First-principles data

Compound & Space group & Case & Theory & Remark & Result \\
\hline
tetragonal AuAlSe$_{2}$ & No. 121 & - & r²SCAN+rVV10 & - & V$_{zz}$ at the Au nucleus -50.2 ×10²¹ V/m²; gold electric field gradient (EFG) asymmetry parameter 0.61; absolute value of eQV_zz/h at the gold nucleus 664 MHz; highest nuclear quadrupole resonance frequency of gold 352 MHz \\
Pnnm RuAs$_{2}$(101)/Imma Zn$_{2}$SnO$_{4}$(001) [spinel (100)] heterojunction & - & - & r²SCAN+rVV10 with HSE06 band edges & - & valence band offset (RuAs$_{2}$ relative to Zn$_{2}$SnO$_{4}$) 2.30 eV; conduction band offset (RuAs$_{2}$ relative to Zn$_{2}$SnO$_{4}$) 0.43 eV \\
cubic Cs$_{2}$BiF$_{6}$ & No. 225 & - & hybrid DFT (HSE06) & - & computed E$_{g}$^dir 1.66 eV; computed band gap including spin-orbit coupling 1.48 eV \\
Ba2ZnSbP & P21/m & - & r²SCAN + spin-orbit coupling & The undoped crystal's own electrons and holes change the coefficient by 10 μV/K or more up to 10¹⁸ per cm³ at 600 K and up to 10¹⁹ at 900 K, and the second set's often at heavier doping and lower temperature too. Those values hang on the gap, and on giving electrons and holes the same relaxation time. r2SCAN usually makes a gap too narrow. HSE06 gives these bands a gap of 0.92 eV & thermopower S at 300 K (undoped, direction of third-highest electrical conductivity) -440 uV/K \\
Rh(111) on SiO2(111) (α-cristobalite structure) & - & - & r²SCAN+rVV10 & this method failed a lab check: a work of adhesion's change between two substrates & interfacial work of separation 0.33 J/m²; work of adhesion W$_{ad}$ (at most 2γ_metal) 0.33 J/m²; Young's contact angle 151 degrees \\
tetragonal Rh$_{2}$MoO$_{6}$ & No. 136 & free carriers (electrons) & r²SCAN + spin-orbit coupling & The undoped crystal's own electrons and holes change the coefficient by 10 μV/K or more up to 10²¹ per cm³ at 300 K, up to 10²¹ at 600 K and up to 10²¹ at 900 K, and the second set's often at heavier doping and lower temperature too. Those values, of which some even have their sign reversed, hang on the overlap, and on giving electrons and holes the same relaxation time. r2SCAN can close a real gap. HSE06 gives these bands a gap of 0.63 eV & Seebeck coefficient α for a doping density of 1e+18/cm³ at 600 K -7 uV/K \\
tetragonal Sr$_{2}$Cu$_{3}$AuAl$_{4}$ & No. 115 & - & DFT (r2SCAN) & - & V$_{zz}$ at the Au nucleus 2.25 ×10²¹ V/m²; gold electric field gradient (EFG) asymmetry parameter 0.00 \\
F$\bar{4}$3m GaAs(100)/I$\bar{4}$2d ZnSnAs$_{2}$(100) heterojunction, lattice match 3 & - & - & hybrid DFT (HSE06) & not checked against measurements & valence band offset (GaAs relative to ZnSnAs$_{2}$) -0.15 eV; conduction band offset (GaAs relative to ZnSnAs$_{2}$) 0.53 eV \\
hexagonal TiIrSi & No. 189 & - & DFT (r2SCAN) & - & titanium electric field gradient (EFG) asymmetry parameter 0.19; V$_{zz}$ at the Ir nucleus 3.73 ×10²¹ V/m²; iridium electric field gradient (EFG) asymmetry parameter 0.32 \\
monoclinic WP$_{3}$O$_{9}$ & No. 9 & evaluated at temperature T = 300 K & r²SCAN+U & - & phonon frequency at which cumulative κ$_{lat}$ reaches 50% of the total 42 cm-1; phonon frequency at which cumulative κ$_{lat}$ reaches 90% of the total 358 cm-1 \\
tetragonal Y$_{4}$SiSb$_{2}$ & No. 122 & - & r²SCAN+rVV10 & - & V$_{zz}$ at the Y nucleus -1.98 ×10²¹ V/m²; yttrium electric field gradient (EFG) asymmetry parameter 0.75; V$_{zz}$ at the Sb nucleus 8.56 ×10²¹ V/m²; antimony electric field gradient (EFG) asymmetry parameter 0.84 \\
orthorhombic Cu$_{2}$ZnGeSe$_{2}$S$_{2}$ & No. 42 & - & HSE06 + spin-orbit coupling & - & thermoelectric power of the undoped crystal at 600 K -488 uV/K; thermoelectric power of the undoped crystal at 900 K -320 uV/K \\
monoclinic K$_{2}$Zn$_{2}$Si$_{8}$O$_{19}$ & No. 5 & evaluated at temperature T = 300 K & DFT (r2SCAN) & - & phononic part of the thermal conductivity 1.6 W m-1 K-1; phonon thermal conductivity of the isotopically pure crystal 1.6 W m-1 K-1; lattice thermal conductivity at a grain size of 100 nm 1.5 W m-1 K-1; thermal diffusivity of the lattice 0.78 mm²/s; heat-capacity-weighted mean anharmonic linewidth relative to frequency (%) 2.9 \\
Zr6Pd5Au & C2/m & - & DFT (r2SCAN) & - & V$_{zz}$ at the Au nucleus -11.5 ×10²¹ V/m²; gold electric field gradient (EFG) asymmetry parameter 0.27; absolute value of eQV_zz/h at the gold nucleus 153 MHz; highest nuclear quadrupole resonance frequency of gold 77.3 MHz \\
rhombohedral CdIn$_{4}$P$_{4}$Se & No. 160 & - & HSE06 + spin-orbit coupling & - & thermopower of the undoped material at 600 K assuming DOS-proportional scattering -1032 uV/K \\
orthorhombic NaNiIrO$_{4}$ & No. 74 & 193Ir Mössbauer effect & DFT (r2SCAN) & - & quadrupole splitting ΔE$_{Q}$ of Ir -1.45 mm/s; V$_{zz}$ at the Ir nucleus -9.39 ×10²¹ V/m²; iridium electric field gradient (EFG) asymmetry parameter 0.04 \\